At the RPBE level, the (001) surface of MnIr5 (space group P2/m) (remark: on (001), next to Ir) shows a DFT-RPBE energy of side-by-side H2 dissociation products of -0.43 eV.

At the r²SCAN+U level, FeAlF5 (space group Immm) shows a magnetization M of 0.00 μB per atom.

According to PET-OMat scaled to r²SCAN, in a cluster expansion on structures that the potential relaxed and DFT didn't, NdNiAl (space group P-62m) (pair: Al Ni) (remark: or higher) has a critical temperature for disordering from a machine-learned interatomic potential's cluster expansion, scaled to density functional theory of 4000 K and a complete disordering temperature (MLIP-based cluster expansion, scaled to DFT) of 4000 K.

Experiment gives Cu0.5In2.5S4 (alloy, spinel, Fd-3m) a density of 4.85 g/cm³ (X-ray density). According to r²SCAN+rVV10, CuIn5S8 (space group F-43m) has a density of 4.87 g/cm^3, an E_hull (compound itself excluded from the hull) of -15 meV/atom and a cohesive energy of 3.75 eV/atom.

According to r²SCAN+rVV10, Li2HgGeSe4 (space group I-42m) has a modulus of elasticity in shear of 15 GPa and a modulus of elasticity of 40 GPa.

At the r2SCAN meta-GGA level, Sr5Si2N6 (space group P212121) shows an electronic contribution to the dielectric constant from r2SCAN of 5.00.

According to r2SCAN meta-GGA, Fe4CoSi (space group P3m1) has a density of 7.64 g/cm^3, an E_hull (compound itself excluded from the hull) of 27 meV/atom, a cohesive energy of 4.88 eV/atom and a density of states at the Fermi level of 0.65 per eV per atom.

According to r2SCAN meta-GGA, the (331) surface of full-Heusler Co2TiGe has a surface energy σ of 2.40 J/m^2.